formula	symmetry	system	functional	remark	E_vac − E_F [eV]	experiment
Pb₃SSeTe(100) surface	C2/m, No. 12	d_slab = 6.5 Å	DFT (PBEsol)	-	4.34	-
Hf2ZrN	Cmmm	(100) surface, 9.6 Å film	DFT (r2SCAN)	-	4.14	-
CrTi₂MoN₄(11-20) surface	P3m1, No. 156	d_slab = 7.0 Å	DFT (r2SCAN)	-	3.74	-
Mo₄ReS₉Te	Cm, No. 8	sheet, 1L	HSE06+D3(BJ)	doubtful: this k-mesh is coarse for a metal	3.93	-
Zr₅Zn(110) surface	P4/mmm, No. 123	d_slab = 6.7 Å	hybrid DFT (HSE06)	-	3.86	-
W(110) surface	Pm-3n, No. 223	d_slab = 15.1 Å	rev-vdW-DF2	-	4.93	W (bcc, Im-3m): work function 5.25 eV (single crystal, (110) face, field emission retarding potential)
Sc₄Zr₅(110) surface	I4/mmm, No. 139	d_slab = 20.2 Å	mBEEF	-	3.02	-
Hf₂ZnN(11-20) surface	R-3m, No. 166	d_slab = 4.8 Å	hybrid DFT (HSE06)	-	3.69	-
Au₂Ag₇Ga₂(110) surface	C2/m, No. 12	d_slab = 13.9 Å	DFT (r2SCAN)	-	4.31	-
ZrAuGa(110) surface	Pnma, No. 62	d_slab = 6.9 Å	r2SCAN+D3(BJ)	-	4.11	-
CaRh₂GaSi(100) surface	P4/nmm, No. 129	d_slab = 8.2 Å	DFT (r2SCAN)	-	3.91	-
YNi₄GaAl₂(10-10) surface	R-3m, No. 166	d_slab = 5.8 Å	DFT (LDA)	-	4.16	-
Ca2Rh6B	Fm-3m	(111) surface, 4.7 Å film	hybrid DFT (HSE06)	-	3.62	-
Sc₃SbSe₂(010) surface	C2/c, No. 15	d_slab = 11.7 Å	DFT (PBEsol)	-	3.82	-
9R Li(0001) surface	-	d_slab = 22.3 Å	r2SCAN+D4	-	3.26	Li (phase not stated): work function 2.9 eV (polycrystal, not well substantiated, field emission)
SrLa₂Sn₂(100) surface	P4/mbm, No. 127	d_slab = 13.5 Å	r2SCAN+SOC	-	3.56	-
Zr₂ZnIn(110) surface	P4/mmm, No. 123	d_slab = 6.4 Å	DFT (r2SCAN)	-	3.71	-
SrHg₃(0001) surface	P6₃/mmc, No. 194	d_slab = 10.2 Å	DFT (PBEsol)	-	3.69	-
TiMo2	P-3m1	(0001) surface, 8.3 Å film	hybrid DFT (HSE06)	-	3.68	-
Hf5RhSb2	I4/mcm	(100) surface, 10.9 Å film	DFT (PBEsol)	-	4.17	-
Ta₃Nb₂C₅(001) surface	Immm, No. 71	d_slab = 15.7 Å	BEEF-vdW	-	4.33	-
MgPd₅Ag₄(101) surface	P4/mmm, No. 123	d_slab = 6.2 Å	DFT (PBEsol)	-	4.54	-
HfNbPd	-	(100) film, with a thickness of about 8 Å, orientation given in the ordered crystal's own axes	DFT (PBEsol)	-	3.76	-
Ba₃Ga₂	-	(110) film, ≈12 Å thick, Ba → Eu substitution at the outermost Ba sites	DFT (r2SCAN)	-	2.51	-
delafossite AgInO2	R-3m	(10-10) surface, 5.7 Å film	DFT (r2SCAN)	-	5.60	-
Hf₆CN₂(11-20) surface	P-31m, No. 162	d_slab = 11.1 Å	HISS	-	3.30	-
Mn₃Ni(10-10) surface	P6₃/mmc, No. 194	d_slab = 4.3 Å	DFT (r2SCAN)	-	4.94	-
YZrBi(100) surface	I4/mmm, No. 139	d_slab = 8.5 Å	hybrid DFT (HSE06)	-	3.69	-
Sc₄PdNi₂Zn(10-10) surface	R-3m, No. 166	d_slab = 6.5 Å	DFT (r2SCAN)	-	3.41	-
PbS(11-20) surface	P6₃/mmc, No. 194	d_slab = 10.2 Å	DFT (PBEsol)	-	4.27	PbS (Fm-3m): work function 4.8 eV
Pd₄Cu₅(110) surface	I4/mmm, No. 139	d_slab = 11.3 Å	DFT (r2SCAN)	-	4.78	-
Mn₂Fe₃Co₂	-	(110) film, with a thickness of about 11 Å, orientation given in the ordered crystal's own axes	hybrid DFT (HSE06)	doubtful	4.34	-